{"formula": "ordered NbSn0.5Si0.5As", "sg": "No. 115", "case": "superlattice, 1/1 stacking", "xc": "DFT-LDA", "average DOS within approximately ±0.4 eV of the Fermi level [states/eV per atom]": 0.308}